At the r2SCAN meta-GGA level, Ca₂GeSi in P2₁/m shows a bulk modulus B0 of 54 GPa.

At the r2SCAN meta-GGA level, CsCO2N6 in P21/c shows a bulk modulus B0 of 13 GPa.

According to r2SCAN+U, calcium manganese fluoride (CaMnF₆) in R3̄ has a bulk modulus B0 of 16 GPa.

At the r2SCAN meta-GGA level, calcium magnesium arsenide (Ca₂Mg₂As₃) in C2/m shows a bulk modulus B0 of 52 GPa.

According to r2SCAN meta-GGA, intermetallic Sc₂Zn₂Ga in Cmmm has a bulk modulus B0 of 84 GPa.

According to r2SCAN meta-GGA, lanthanum yttrium oxide (La₃YO₆) in Ia3̄ has a bulk modulus B0 of 123 GPa.

According to r2SCAN meta-GGA, intermetallic ScZr₂Mn₉ in C2 has a bulk modulus B0 of 70 GPa.

At the r2SCAN meta-GGA level, NbPS in Immm shows a bulk modulus B0 of 150 GPa.

At the r2SCAN meta-GGA level, intermetallic La₃Rh₇Pd₂ in R3̄m shows a bulk modulus B0 of 154 GPa.

At the r2SCAN meta-GGA level, intermetallic La₃NiPt₂Zn₃ in P6̄2m shows a bulk modulus B0 of 84 GPa.

According to r2SCAN meta-GGA, Ba3AgSb2O9 in P-3m1 has a bulk modulus B0 of 131 GPa.

At the r2SCAN meta-GGA level, LaScS3 in Pnma shows a bulk modulus B0 of 79 GPa.